Pt3TeO8 (P63mc, hexagonal) was studied in DFT (r2SCAN), where its effective mass of conduction electrons within the a–b plane equals 2.1 mₑ and its me*[001] equals 0.77 mₑ.